Simulation summary

formula	space group	case	theory	calculated gap between the highest occupied and lowest unoccupied levels [eV]
ordered Ga0.5Al0.5P0.5Sb0.5	R3m	neutral vacancy on the phosphorus sublattice, 28 atoms/cell	DFT (PBEsol)	0.000